{"formula": "Ga2 Sb2 Zr5", "sg": "Cmce", "xc": "r2SCAN", "interband ε2 (0.5 eV)": 42, "interband ε2 (0.75 eV)": 30, "interband ε2 (1 eV)": 25, "interband ε2 (1.25 eV)": 25, "interband ε2 (1.5 eV)": 21, "interband ε2 (2 eV)": 15}
{"formula": "NbVFe4", "sg": "F-43m", "xc": "r2SCAN", "interband ε2 (0.5 eV)": 87, "interband ε2 (0.75 eV)": 61, "interband ε2 (1 eV)": 39, "interband ε2 (1.25 eV)": 41, "interband ε2 (1.5 eV)": 41, "interband ε2 (2 eV)": 27}